Computed values

Formula, Space group, System, Theory, Result
MoO2, I4/m, -, r2SCAN+U, bulk modulus 79 GPa
Cs₂CdSnSe₄, C2/c, -, r2SCAN+rVV10, density 4.76 g/cm³; energy above competing phases -14 meV/atom; cohesive energy 3.17 eV/atom
PtSbAs, P2₁3, temperature: 300, Boltzmann equation in r2SCAN, "mean lattice thermal conductivity at 300 K by the Boltzmann equation in r2SCAN 17.99 W/(m K); lattice thermal conductivity in its worst direction at 300 K by the Boltzmann equation in r2SCAN 17.99 W/(m K); ratio of the best direction's lattice thermal conductivity to the worst's at 300 K by the Boltzmann equation in r2SCAN 1.00; mean width of the phonons, as a share of their frequency, at 300 K by the Boltzmann equation in r2SCAN 0.29 %; share of the lattice thermal conductivity that is tunnelling between modes at 300 K by the Boltzmann equation in r2SCAN 0.31 %"
Mo₂Al₂GeSi, P4mm, -, r2SCAN meta-GGA, volume 14.6 Å³/atom
Na₃F₂, R-3m, -, r2SCAN meta-GGA, volume 16.3 Å³/atom
CuAuSiTe₃, Cm, -, HSE06 hybrid DFT, theoretical least direct gap 0.84 eV
PtSn₃Se₄S₄, P-3m1, -, r2SCAN+rVV10, shear modulus 22 GPa; Young's modulus 55 GPa
BaSi₂, P6₃/mmc, -, r2SCAN meta-GGA, net magnetic moment 0.00 μB/atom
Re₆OsIr, P-6m2, -, r2SCAN meta-GGA, bulk modulus 397 GPa
D03 TaW₃, -, -, "the Boltzmann equation for a metal (on r2SCAN's electron-phonon coupling, with PBEsol's spin-orbit correction)", "mean free path of electrons at 300 K in r2SCAN, with any correction for spin-orbit coupling 23.2 nm; phonon-limited resistivity at 300 K 5.05 μΩ cm; resistivity at 300 K of a square wire 8 nm wide in r2SCAN, with any correction for spin-orbit coupling 21.3 μΩ cm; Drude lifetime of the electrons at 300 K in r2SCAN, with any correction for spin-orbit coupling 22.2 fs; ratio of the highest to the lowest resistivity by direction in r2SCAN, with any correction for spin-orbit coupling 1.00; phonon-limited resistivity at 300 K along the best direction in r2SCAN, with any correction for spin-orbit coupling 5.05 μΩ cm"
SnBi3As6, R3m, -, r2SCAN+rVV10, density 7.64 g/cm³; energy above competing phases 51 meV/atom; cohesive energy 2.95 eV/atom; states at Fermi level 0.24 per eV per atom
Ca₃SiO₄Br₂, P-1, -, r2SCAN+rVV10, volume 17.8 Å³/atom
TbCu₂Ge₂, I4/mmm, -, r2SCAN meta-GGA, formation energy -0.57 eV/atom
DyBiSbAsSe₆, P2₁/m, -, "Meep, on r2SCAN with the gap of HSE06", wire-grid transmittance at 365 nm 58 %
Y₂ZrN₃(10-1), C2/m, -, r2SCAN meta-GGA, surface energy 1.28 J/m2
Sc4Nb5C4N5, P-3m1, -, GGA-PBEsol, formation energy -1.36 eV/atom